With r2SCAN with HSE06 band edges, we obtain for Sb at the Te position in Ba2P2TeO9 (P-1) a unpaired electrons (charge +1) of 0.00, a unpaired electrons (charge 0) of 1 and a unpaired electrons (charge -1) of 0.00.
With r2SCAN with HSE06 band edges, we obtain for an O interstitial in P2Te2O9 (Cc) a unpaired electrons (charge +1) of 1, a unpaired electrons (charge 0) of 0.00 and a unpaired electrons (charge -2) of 0.00.
With r2SCAN with HSE06 band edges, we obtain for Zr at the La position in lanthanum scandium aluminum oxide (La2ScAlO6) (P21/c) a unpaired electrons (charge +1) of 0.00, a unpaired electrons (charge 0) of 1, a unpaired electrons (charge -1) of 2, a unpaired electrons (charge -2) of 1 and a unpaired electrons (charge -3) of 0.00.
Calculations on Ti at the Nb position in Wadsley–Roth Nb9O21(PO4) (I-4) (Wyckoff site 8g, x = 0.11, y = 0.22, z = -0.01) with r2SCAN with HSE06 band edges (remark: By its imaginary polar vibration the perfect crystal would distort at 0 K, and these numbers are for the undistorted form) yield a unpaired electrons (charge +2) of 1, a unpaired electrons (charge +1) of 0.00 and a unpaired electrons (charge -1) of 0.00.
With r2SCAN with HSE06 band edges, we obtain for O vacancy in La2MoO6 (I41/acd) (site 16e at 0.24 0 0.25) (remark: further charges may be stable) a unpaired electrons (charge +2) of 0.00 and a unpaired electrons (charge +1) of 1.
With r2SCAN with HSE06 band edges, we obtain for a Si antisite on the Mg site in Cu2MgSiSe4 (Pmn21) a unpaired electrons (charge +2) of 0.00, a unpaired electrons (charge +1) of 1, a unpaired electrons (charge 0) of 0.00 and a unpaired electrons (charge -1) of 1.
Calculations on Nb on Mo's site in beta-MgMoO4 (C2/m) (site 4i at 0.27 0 0.91) with r2SCAN with HSE06 band edges yield a unpaired electrons (charge +2) of 1, a unpaired electrons (charge +1) of 0.00, a unpaired electrons (charge 0) of 1 and a unpaired electrons (charge -1) of 0.00.
Calculations on a missing Sb atom in double perovskite Ca2ScSbO6 with r2SCAN with HSE06 band edges (remark: further charges may be stable) yield a unpaired electrons (charge +3) of 0.00, a unpaired electrons (charge -1) of 0.00, a unpaired electrons (charge -4) of 1 and a unpaired electrons (charge -5) of 0.00.